formula; space group; system; functional; result
Mg3Cu2In; P4/mmm; -; r²SCAN; ρ × λ parallel to the c axis 10.70 10⁻¹⁶ Ω m²
CaMgSi2Al; I-4m2; -; r²SCAN; ρ × λ parallel to the c axis 9.084 10⁻¹⁶ Ω m²
Hf2PdPt3; P4mm; on the lattice of Hf2PdAu3; r²SCAN; ρ × λ parallel to the c axis 15.95 10⁻¹⁶ Ω m²
BaSrZn; P4/mmm; with the lattice vectors of BaCaZn; r²SCAN; ρ × λ parallel to the c axis 25.99 10⁻¹⁶ Ω m²
KPt2As2; I4/mmm; -; GGA-PBEsol; ρ × λ parallel to the c axis 109.6 10⁻¹⁶ Ω m²
PtGa; P63/mmc; -; GGA-PBEsol; ρ × λ parallel to the c axis 26.77 10⁻¹⁶ Ω m²
Hf4RhGa; P4/mmm; -; r²SCAN; ρ × λ parallel to the c axis 28.70 10⁻¹⁶ Ω m²
Hf2Ru; P4/mmm; -; GGA-PBEsol; ρ × λ parallel to the c axis 17.23 10⁻¹⁶ Ω m²
Ag3AuInSn; P3m1; -; r²SCAN; ρ × λ parallel to the c axis 12.71 10⁻¹⁶ Ω m²
Sr2RhGa; R3m; -; r²SCAN; ρ × λ parallel to the c axis 26.43 10⁻¹⁶ Ω m²
Pt5Cu; P4/mmm; with the lattice vectors of Au5Cu; r²SCAN; ρ × λ parallel to the c axis 12.69 10⁻¹⁶ Ω m²
Zr2Ag3; I4/mmm; -; r²SCAN; ρ × λ parallel to the c axis 23.75 10⁻¹⁶ Ω m²
Pt2AgB; R3m; -; GGA-PBEsol; ρ × λ parallel to the c axis 14.83 10⁻¹⁶ Ω m²
ScRh2Si2; I4/mmm; with the lattice vectors of ScCu2Si2; GGA-PBEsol; ρ × λ parallel to the c axis 8.903 10⁻¹⁶ Ω m²
Nb2Ru3In; P4/mmm; -; GGA-PBEsol; ρ × λ parallel to the c axis 103.0 10⁻¹⁶ Ω m²
WSn; P6/mmm; with the lattice vectors of VSn; r²SCAN; ρ × λ parallel to the c axis 8.241 10⁻¹⁶ Ω m²
SrPdGa3; I4mm; with the lattice vectors of SrPdAl3; GGA-PBEsol; ρ × λ parallel to the c axis 15.42 10⁻¹⁶ Ω m²
Zn4Si; I4/m; -; GGA-PBEsol; ρ × λ parallel to the c axis 6.758 10⁻¹⁶ Ω m²
ordered Ba0.5Sr0.5CuSi; P-3m1; with the lattice vectors of BaCaCu2Si2; GGA-PBEsol; ρ × λ parallel to the c axis 39.01 10⁻¹⁶ Ω m²
CaAuGe; P6_3/mmc; -; GGA-PBEsol; ρ × λ parallel to the c axis 8.236 10⁻¹⁶ Ω m²
BaSrCuZn; R3m; on the lattice of BaSrPtZn; r²SCAN; ρ × λ parallel to the c axis 22.44 10⁻¹⁶ Ω m²
ordered AgSi0.5Sn0.5; P4/mmm; -; r²SCAN; ρ × λ parallel to the c axis 11.81 10⁻¹⁶ Ω m²
InCu3O2; R-3m; at 15 GPa; r²SCAN; ρ × λ parallel to the c axis 64.95 10⁻¹⁶ Ω m²
Ti2Si; P4/nmm; -; r²SCAN; "ρ × λ parallel to the c axis 21.70 10⁻¹⁶ Ω m²; energy difference ΔE with respect to the P-62m phase 60.47 meV/atom"